Computed values

SrAgIn2Sn (I4mm), neutral Ag interstitial, 25-atom cell by r²SCAN → density of states within about 0.4 eV of the Fermi level 0.248 states/eV per atom
Sc<sub>7</sub>P<sub>3</sub> (P6<sub>3</sub>mc), neutral point defect Va<sub>P</sub>, 40-atom cell by r²SCAN+rVV10 → density of states within about 0.4 eV of the Fermi level 0.923 states/eV per atom